AlAs₀.₆₂₅P₀.₃₇₅/Al₀.₃₇₅Ga₀.₆₂₅As, strained to GaAs (001) by HSE06+SOC => conduction band discontinuity ΔEc (positive if higher in Al₀.₃₇₅Ga₀.₆₂₅As) 0.370 eV, valence band discontinuity ΔEv (positive if higher in AlAs₀.₆₂₅P₀.₃₇₅) -0.493 eV, calculated band gap of AlAs₀.₆₂₅P₀.₃₇₅ 1.935 eV, calculated band gap of Al₀.₃₇₅Ga₀.₆₂₅As 1.812 eV
β-Al₀.₂₅Ga₁.₇₅O₃/β-Al₀.₇₅In₀.₂₅GaO₃, strained to β-Al₀.₇₅In₀.₂₅GaO₃ (2̄01) by a dielectric-dependent hybrid+SOC => conduction band discontinuity ΔEc (positive if higher in β-Al₀.₇₅In₀.₂₅GaO₃) 0.375 eV, calculated band gap of β-Al₀.₂₅Ga₁.₇₅O₃ 5.228 eV, calculated band gap of β-Al₀.₇₅In₀.₂₅GaO₃ 5.516 eV
Zn0.3125Mg0.6875Te/Hg0.1875Mg0.8125Se0.6875Te0.3125 on GaSb(001) by HSE06+SOC => conduction band discontinuity ΔEc (positive if higher in Hg₀.₁₈₇₅Mg₀.₈₁₂₅Se₀.₆₈₇₅Te₀.₃₁₂₅) -0.861 eV, valence band discontinuity ΔEv (positive if higher in Zn₀.₃₁₂₅Mg₀.₆₈₇₅Te) 0.380 eV, calculated band gap of Zn₀.₃₁₂₅Mg₀.₆₈₇₅Te 2.517 eV, calculated band gap of Hg₀.₁₈₇₅Mg₀.₈₁₂₅Se₀.₆₈₇₅Te₀.₃₁₂₅ 2.036 eV
Si/Ge₀.₉₀₆₂₅Sn₀.₀₉₃₇₅, strained to Si₀.₅Ge₀.₅ (001) by HSE06+SOC => conduction band discontinuity ΔEc (positive if higher in Ge₀.₉₀₆₂₅Sn₀.₀₉₃₇₅) 0.590 eV, valence band discontinuity ΔEv (positive if higher in Si) -0.997 eV, calculated band gap of Si 0.793 eV, calculated band gap of Ge₀.₉₀₆₂₅Sn₀.₀₉₃₇₅ 0.385 eV